Simulation summary

Formula & Symmetry & Case & Method & Mean outward shift of the defect site's first shell of neighbours [Å] & Largest shift of a host atom [Å] \\
\hline
Ru$_{5}$Pt$_{3}$ & Cmm2 & neutral point defect Vac$_{Ru}$ (next to 5 Pt and 7 Ru), 32 atoms per supercell & DFT-r2SCAN & -0.011 & 0.087 \\